We ran GGA-PBE on CaCdSn2 [P4/mmm] and found that its V/N is 26 Å³/atom.